Computed values

Within r²SCAN, MgGeP2 [P-4m2] (-1% uniaxial strain along [100]) is found to have a calculated minimum direct band gap of 0.565 eV. When unstrained MgGeP2 (sphalerite, F-43m) is measured, the band gap is 2.0 eV. Zr3PdZn2 [P4/mmm] was studied in MACE-MPA-0 (machine-learned potential), where its elastic stiffness c44 equals 56.60 GPa and its VRH Poisson's ratio equals 0.347.